DFT results

## hexagonal Zr4AuInC2 (P-6m2)
r²SCAN results
permittivity at 633 nm (ε1): 2.9
permittivity at 633 nm (ε2): 16

## Y2Cu3Sn6 (I4mm)
r²SCAN results
permittivity at 633 nm (ε1): -7.2
permittivity at 633 nm (ε2): 21

## tetragonal Ca5Hg3 (I4/mcm)
r²SCAN results
permittivity at 633 nm (ε1): -11
permittivity at 633 nm (ε2): 10

## orthorhombic Mg5Sn3 (Cmmm)
r²SCAN results
permittivity at 633 nm (ε1): -11
permittivity at 633 nm (ε2): 36

## tetragonal terbium disulfide (TbS2) (P4/nmm)
r²SCAN results
permittivity at 633 nm (ε1): -0.24
permittivity at 633 nm (ε2): 1.3

## Pd5CuSb (P4/mmm)
r²SCAN results
permittivity at 633 nm (ε1): -6.0
permittivity at 633 nm (ε2): 19

## cubic MgAl3 (Pm-3m)
r²SCAN results
permittivity at 633 nm (ε1): -52
permittivity at 633 nm (ε2): 45

## tetragonal RuZn3 (I4/mmm)
r²SCAN results
permittivity at 633 nm (ε1): 2.1
permittivity at 633 nm (ε2): 17